DFT results

According to rev-vdW-DF2, CH2C(C)C(C)CH adsorbed on Ru(10-11) has a net Bader charge of the adsorbate of -1.55 e, a work function change upon adsorption at one adsorbate per 0.93 nm² of -0.33 eV and a harmonic ν_max of the adsorbate of 3032 cm-1.
According to rev-vdW-DF2, CHOH adsorbed on Mo(110) (remark: some starts fell apart, so it may be short-lived) has a net Bader charge of the adsorbate of -0.77 e, a work function change upon adsorption at one adsorbate per 1.12 nm² of -0.24 eV and a harmonic ν_max of the adsorbate of 3498 cm-1.